DFT results

Within MP2 (PySCF, basis: jun-cc-pV(Q+d)Z), H3Si–OH bond insertion by SiF(OH) is found to have an energy of the insertion transition state relative to the free reactants of 29.43 kJ mol⁻¹.
Within CCSD(T) at the basis limit, H3Si–SiH2Cl bond insertion by Al(GeH3) is found to have an energy of the insertion transition state relative to the free reactants of 27.25 kJ mol⁻¹ and a reaction energy E_rxn of -121.53 kJ mol⁻¹.
Within MP2 (Psi4, basis: jun-cc-pV(Q+d)Z), the elimination of CO from (H3C)3Si-OCF is found to have a ΔE of -2.412 eV.
O2 on Os(0001), bare was studied in HSE06 (VASP, layers: 4), where its barrier to O2 dissociation equals 0.18 eV, its O2 adsorption energy (dissociative) equals -4.76 eV and its electron work function prior to the arrival of O2 equals 5.45 eV.
a Σ27(115) CSL boundary in elemental Cu was studied in LDA (CP2K, on a learned potential's structure, mesh ang: 28, transmission mesh ang: 130), where its specific resistance γR equals 0.083 fΩ m².
B for Si in plane 4 (site 1, with 4 Si as neighbours) at a contact of amorphous Ti0.50Si0.50 on Si, sample 1 was studied in HSE06 with spin–orbit coupling, where its energy of segregation from the bulk equals -1.09 eV and its electron SBH shift equals 0.620 eV.
Within the mean of r2SCAN and BEEF-vdW, O2 on Ru(0001) capped with one atomic layer of Pt at 1/4 ML O coverage is found to have a barrier to O2 dissociation of 1.29 eV, an O2 adsorption energy (dissociative) of 0.63 eV and an electron work function prior to the arrival of O2 of 6.14 eV.
Within r2SCAN (our DFT code, free layers: 2, k points: 12, layers: 4), oxygen chemisorbed on a one-atom-thick molybdenum overlayer on the (111) face of platinum is found to have an O adsorption energy at 1/4 ML coverage of -4.39 eV.
F3Si-OCF3 was studied in ωB97M-V (Psi4, def2-TZVPD, basis: jun-cc-pV(Q+d)Z), where its energy of reaction with atomic F equals -1.213 eV.
Within DFT (r2SCAN), arsenic incorporated on the silicon site surrounded by 1 Ti, 2 Ge and 2 Si (plane 2, site 3) in sample 2 of Si0.5Ge0.5 contacted with amorphous Ti0.62(Si,Ge)0.38 is found to have an excess volume introduced by the dopant of 2.38 Å^3, an energy left over after taking out the dopant atom of 0.0015 eV and an unrecovered volume change after removing the dopant (magnitude) of 0.70 Å^3.
Within hybrid DFT (HSE06), the Sb hop at the -1.2%-strained Si(110)-SiO2 interface (model A, entry 29, path Si1+ → Si1+ → O, Si-Si = 2.38 Å, Si-O-Si = 143 deg) is found to have a net energy change on hopping of -0.160 eV.
S for Si in plane 5 (site 4, with 4 Si as neighbours) at a contact of amorphous Ti0.50(Si,Ge)0.50 on Si0.5Ge0.5, wide sample 5 was studied in DFT (r2SCAN), where its excess volume introduced by the dopant equals 3.79 Å^3, its energy left over after taking out the dopant atom equals 0.00035 eV and its unrecovered volume change after removing the dopant (magnitude) equals 0.24 Å^3.
Within CCSD(T) at the basis limit, H3Si–OH bond insertion by SiH(OH) is found to have an E_bind of the complex of 30.83 kJ mol⁻¹, an energy of the insertion transition state relative to the free reactants of -4.42 kJ mol⁻¹ and a reaction energy E_rxn of -192.13 kJ mol⁻¹.
the Ru (10-11) grain boundary with C at interstitial site 2 was studied in LDA (Quantum ESPRESSO, on a learned potential's structure, mesh ang: 32), where its segregation energy normalised per defect equals -0.66 eV and its boundary energy γ equals -0.17 J m-2.
Within hybrid DFT (HSE06), B hopping along Si⁰-Si¹⁺-O at a thick rough Si(001)/SiO2 interface, model C (entry 45: Si-Si 2.35 Å, Si-O-Si 143°) is found to have a net energy change on hopping of -1.00 eV.
Within r2SCAN (VASP, relaxed, arrangements: 3), the F diffusion jump along Si³⁺-O-Si³⁺ bridge 13 in SiO2/Si(110) interface model D (∠Si-O-Si = 137°) is found to have a formation energy (reference: atom in c-Si) of -2.11 eV.